Si(111) with a full layer of H, one on each top Si atom, etch step (*Si)SiHF2 + H(g) → *Si• + SiH2F2(g) (H• breaking the last Si-Si back bond), 1.15 nm² surface cell by r2SCAN+rVV10 => zero-point energy correction to the reaction energy, from separated reactants to separated products 0.20 eV
H-covered Ge(110) surface, apart from the reacting sites, reaction PH2* + H* → PH* + H2(g) (elimination from an adsorbed fragment; the group's H leaves with the other site's H) at two bonded surface atoms (Ge-PH2 and Ge-H), 1.36 nm² surface cell by r2SCAN+rVV10 (remark: the path's product lies well above the lowest) => zero-point correction to ΔE$_{rxn}$, to the separated products -0.18 eV
Si$_3$N$_4$ (amorphous, surface F: 4.3 nm⁻², surface NH: 4.3 nm⁻²), etch step (*N)2(*NH)SiF + CHF3(g) → (*N)2SiF2 + *NH(CHF2) (CHF3 breaking the Si-N back bond (to *NH)), reacting Si: initial d(Si-F) = 1.59 Å, d(Si-N) = 1.69, 1.80, 1.84 Å, 1.69 Å bond broken, 1.16 nm² supercell by r2SCAN+rVV10 (remark: its edge-sharing tetrahedra may be unusually reactive; one patch of a glass that a learned potential made; one site of one small amorphous model; other bonds change too; the surface is metastable, as it has a lower form) => zero-point vibrational energy (ZPVE) contribution to the reaction energy from isolated reactants to product 0.02 eV